Calculated properties

[PET-OMat-S (machine-learned potential)] Ga2Al2N3P (No. 8), +1% uniaxial strain along [001]: E(ε) − E(0) = 0.717 meV atom⁻¹, uniaxial stress (+ tensile, − compressive) = 1.717 GPa
[PBEsol] Nb3Zr3VBi2 (No. 189): DOS within ~0.2 eV of EF = 1.059 states/eV per atom
[PBEsol] Cs2PdNiH6 (No. 164): lowest optical-branch frequency at the BZ center (negative for an imaginary mode) = 39.87 cm⁻¹
[MS-B86bl] HfZrSnO6 (No. 107) (remark: doubtful: it includes the strain energy of another functional's geometry): enthalpy of formation = -2.62 eV/atom
[PBEsol] YbH4P2 (No. 141): volume = 15.4 Å³ per atom
[rev-vdW-DF2] Ta2Sn3Se10 (No. 164): volume = 24.5 Å³ per atom
[LAK] Lu3PbC (No. 221), on the lattice of Lu3SnC: DOS within ~0.2 eV of EF = 0.419 states/eV per atom
[r2SCAN-L] Cd4HgSe2Te3 (No. 160): calculated minimum vertical band gap = 0.252 eV
[PBEsol] V5Ga4 (No. 139), +0.75% biaxial strain in the (001) plane: DOS within ~0.2 eV of EF = 0.538 states/eV per atom, E(ε) − E(0) = 0.800 meV atom⁻¹, mean in-plane normal stress in the tension-positive convention = 1.318 GPa
[PET-OMat-S (machine-learned potential)] YFeGa5 (No. 123): K0 = 84 GPa
[optB86b-vdW] TaSnSi6C4Ge4 (No. 38): DOS within ~0.4 eV of EF = 0.303 states/eV per atom
[r2SCAN] YZr3N4 (No. 194): K0 = 234 GPa
[MACE-MPA-0 (machine-learned potential)] VReFe4 (No. 216), +1% biaxial strain in the (001) plane: E(ε) − E(0) = 2.657 meV atom⁻¹, mean in-plane normal stress in the tension-positive convention = 3.473 GPa
[RPA@r2SCAN] Ca4AgO5 (No. 87): enthalpy of formation = -2.57 eV/atom
[HSE06+D3(BJ)] VOF2 (Imm2), spins parallel: calculated electronic band gap = 3.53 eV
[PBEsol] Ti2WAl (No. 123): lowest optical-branch frequency at the BZ center (negative for an imaginary mode) = 190.1 cm⁻¹
[PBEsol] UTi2O6 (No. 12): net spin moment = 0.22 μB per atom
[PET-OMAD-S (machine-learned potential)] niobium gallium carbide MAX phase (No. 194), +1% uniaxial strain along [0001]: E(ε) − E(0) = 0.801 meV atom⁻¹, uniaxial stress (+ tensile, − compressive) = 1.859 GPa
[PET-OMat-S (machine-learned potential)] Pt3Sn (No. 225) (remark: doubtful: the cell is unstable against strain in DFT): elastic constant C11 = 158.7 GPa, elastic constant C12 = 200.7 GPa, elastic constant C44 = 62.59 GPa
[r2SCAN] RhSnTe (P21/c) (remark: doubtful: the gap is so narrow that the bands may be inverted): hole eff. mass (directional harmonic avg.) = 0.251 m₀
[r2SCAN+rVV10] C20H24N4O10 (No. 2) (remark: doubtful): hole eff. mass (directional harmonic avg.) = 4.094 m₀
[PET-OMAD-S (machine-learned potential)] Cs2NaZnF6 (No. 225), +1% biaxial strain in the (111) plane: volume = 16.4 Å³ per atom
[r2SCAN] Ta5Cr2 (No. 12), on the lattice of Ta5Mo2: Debye temperature ΘD from the average sound velocity = 257.6 K
[vdW-DF2] Sc5AgSe8 (I-4): me* = 1.19 m₀